compound	symmetry	system	method	ionization potential [eV]
Br$_{2}$CoCrS$_{2}$	P2$_{1}$/m, #11	2D sheet, 1 monolayer	HSE03	6.7
Ga$_{2}$InN$_{5}$Sc$_{2}$	C2/m, #12	(100)-oriented surface, 10.4-Å-thick slab	DFT-HSE06	5.3
Cs$_{2}$I$_{3}$K	P$\bar{3}$m1, #164	(11$\bar{2}$0)-oriented surface, 5.2-Å-thick slab	HSE12s	6.1
ordered Mg$_{0.5}$Cd$_{0.5}$Se	Cm, #8	(010)-oriented surface, 6.4-Å-thick slab	DFT-PBEsol	5.9